Simulation summary

BaLa2Pt(11-20) slab [No. 166], film 4.2 angstroms in thickness; HSE06; average DOS within approximately ±0.2 eV of the Fermi level 1.196 states/eV per atom
ZrTiGe2O8 [I-4]; MACE-MPA-0 (machine-learned potential); atomic volume 10.3 Å³ per atom
SnBiSe3 [No. 148]; HSE06+D3(BJ); calculated VBM–CBM gap 0.55 eV
Sc2InN3 [P2/m], neutral In-on-Sc antisite (site 1 of 3), 24-atom cell, from the pure elements; OFR2 (remark: doubtful: it includes the strain energy of another functional's geometry); E_form 4.30 eV
ZrPdSi [No. 62], Nb(Zr) defect, 1/8 substitution; mBEEF (remark: doubtful: it includes the strain energy of another functional's geometry); energy of substitution 1.14 eV
FePdNi4(100) slab [No. 12], film 11.3 angstroms in thickness; HSE06; total magnetic moment per atom 1.17 Bohr magnetons per atom
rock-salt InN; SevenNet-0 (machine-learned potential); GH 68.11 GPa; polycrystalline Young's modulus (Hill) 179.5 GPa; C11 236.3 GPa; C12 128.5 GPa; C44 79.65 GPa; Poisson's ratio (Hill) 0.318
ordered Zn0.25Cd0.25Hg0.5Te [No. 111]; r2SCAN; atomic volume 33.6 Å³ per atom
TaNb2C2 [No. 166], Mo(Nb) defect, 1/14 substitution; r2SCAN; a-axis length 3.144 angstrom; lattice parameter c 22.46 angstrom; average distance from the impurity site to the 3 nearest atoms 2.145 angstrom; volume change per atom -0.579 %
CaLaS2, (110) film, about 12 Å thick ({100} on the underlying cubic axes), with Sr for the outermost Ca; PBEsol; average DOS within approximately ±0.2 eV of the Fermi level 0.348 states/eV per atom
Cs2NaScH6 [No. 225], V(H)^× defect, calculated in a cell of 40 atoms; SCAN+rVV10 (remark: doubtful: the cell isn't fully relaxed); net spin magnetization integrated over the cell 1 μB; largest single-site spin moment (m_max) 0.240 μB
ordered Mg0.5Hg0.5Te [No. 122], As(Te) defect, 1/20 substitution; r2SCAN; calculated largest eigenvalue gap in the neighborhood of the Fermi level 1.216 eV; calculated occupied-unoccupied gap 0.000 eV
AgCu5(110) slab [No. 123], film 5.6 angstroms in thickness; r2SCAN+SOC; WF 4.60 eV
FrY2F7 [Cmmm], neutral F vacancy (site 1 of 3), 30-atom cell, from the pure elements; HSE06; E_form 6.73 eV
TiSn3SSe7 [No. 156], Fe(Ti) defect, 1/4 substitution; BEEF-vdW (remark: doubtful: the moment doesn't fit the electron count, so bands are partly filled on this k-mesh); calculated occupied-unoccupied gap 0.000 eV
AuSi15C16 [No. 8]; HSE06; calculated largest eigenvalue gap in the neighborhood of the Fermi level 1.512 eV; calculated occupied-unoccupied gap 0.802 eV; largest single-site spin moment (m_max) 0.427 μB
Ir3CuAl4(110) slab [No. 123], film 10.5 angstroms in thickness; r2SCAN; γ_surf 1.88 J/m^2
CuIr2Al4 [No. 123]; PBEsol; atomic volume 14.8 Å³ per atom
SnPtGe [No. 216]; rev-vdW-DF2; average DOS within approximately ±0.4 eV of the Fermi level 0.419 states/eV per atom
CoNi2(110) slab [No. 15], film 10.6 angstroms in thickness; r2SCAN+rVV10 (remark: doubtful: it includes the strain energy of another functional's geometry); γ_surf 3.07 J/m^2
KLi2As [No. 166]; PET-OMat-S (machine-learned potential); GH 15.51 GPa; polycrystalline Young's modulus (Hill) 37.04 GPa; C11 70.20 GPa; C12 10.55 GPa; C13 1.40 GPa; C33 31.20 GPa
K3WO3F3 [R3], Rb substituting for K (site 2 of 3), 1 in 12; LDA (remark: doubtful: it includes the strain energy of another functional's geometry); energy of substitution 0.22 eV
Ac2SeTeH2 [No. 164]; HSE06; a-axis length 4.339 angstrom; lattice parameter c 8.627 angstrom; ρ_calc 7.821 g cm⁻³; mean nearest-neighbour (NN) spacing 2.771 angstrom; mean nearest-neighbour (NN) distance of tellurium for a coordination number of 12 3.383 angstrom
MnFe [No. 187], Cr(Fe) defect, 1/18 substitution; BEEF-vdW; average DOS within approximately ±0.4 eV of the Fermi level 1.317 states/eV per atom